Simulation summary

Hf₂TiC₂N (P3m1) by DFT (PBEsol) (remark: without LO-TO splitting) → top zone-centre optical mode 668 cm^-1
NiAs-type TiAs (P63/mmc) by DFT (PBEsol) → Debye temperature (elastic) 436.8 K
anti-CdCl2-type cesium monoxide (R3̄m), under 1.5 GPa pressure by mBJ → harmonic average of the effective mass of holes over crystal directions 1.868 m_e
magnesium carbodiimide (R3̄m), +1.2% biaxial strain parallel to (0001) by GLLB-SC → effective mass of electrons 1.09 m_e